Simulation summary

Formula & Symmetry & System & Theory & Remark & Result \\
\hline
DyAgCu$_{3}$Au intermetallic & R3m & - & DFT-HSE06 & doubtful & N(E) within ~0.2 eV of E$_{F}$ 0.350 states/eV per atom \\
In$_{3}$BN$_{3}$P & Cm & - & DFT-HSE06 & - & N(E) within ~0.2 eV of E$_{F}$ 0.021 states/eV per atom \\
SrPt$_{2}$AlGe (strontium platinum aluminum germanide) & P4/nmm & on the lattice of SrPt2SnGe & DFT-HSE06 & - & N(E) within ~0.2 eV of E$_{F}$ 0.475 states/eV per atom \\
RuN$_{4}$ (ruthenium nitride) & P-1 & - & LDA+SOC & - & N(E) within ~0.2 eV of E$_{F}$ 0.343 states/eV per atom \\
Ti2Co3Ir & R-3m & - & DFT (LDA) & - & N(E) within ~0.2 eV of E$_{F}$ 1.403 states/eV per atom \\
Hf$_{4}$FeIr$_{3}$ intermetallic & I4/mmm & - & DFT-HSE06 & - & N(E) within ~0.2 eV of E$_{F}$ 0.354 states/eV per atom; spin polarization near the Fermi level 5.39 %; largest local magnetic moment (spin contribution) 2.453 μB \\
Pt3AgCd2 & P4/mmm & - & DFT-PBEsol & - & N(E) within ~0.2 eV of E$_{F}$ 0.332 states/eV per atom; polycrystalline shear modulus in the Voigt-Reuss-Hill approximation 55.66 GPa; E$_{VRH}$ 151.1 GPa; stiffness matrix element C11 268.3 GPa; stiffness matrix element C12 103.7 GPa; stiffness matrix element C13 157.8 GPa \\
Cs2NbI6 & Fm-3m & -1.2% biaxial strain in the (110) plane & DFT (LDA) & doubtful: a missing or small moment may come from starting with too little spin, or none & N(E) within ~0.2 eV of E$_{F}$ 1.060 states/eV per atom \\
WV$_{4}$C$_{5}$ (tungsten vanadium carbide) & P3m1 & - & DFT-HSE06 & - & N(E) within ~0.2 eV of E$_{F}$ 0.405 states/eV per atom \\
WCo$_{7}$ intermetallic & I4/mmm & - & DFT-r2SCAN & - & N(E) within ~0.2 eV of E$_{F}$ 0.938 states/eV per atom; spin polarization near the Fermi level -43.70 %; largest local magnetic moment (spin contribution) 2.030 μB \\
MgNbNi$_{2}$ intermetallic & Fm-3m & - & TPSS & - & N(E) within ~0.2 eV of E$_{F}$ 0.980 states/eV per atom; mean carrier speed at the Fermi energy 2.775 10⁵ m/s \\
RuCo6Ag3 & P3m1 & +3.6% uniaxial strain along [1-100] & DFT-PBEsol & - & N(E) within ~0.2 eV of E$_{F}$ 0.820 states/eV per atom; spin polarization near the Fermi level -37.62 %; largest local magnetic moment (spin contribution) 1.767 μB; energy relative to the unstrained structure 11.58 meV/atom; tension-positive uniaxial stress 7.873 GPa \\